Calculations on CN2Nb3V (Immm) with HSE03 yield a V/N of 11.3 Å³/atom.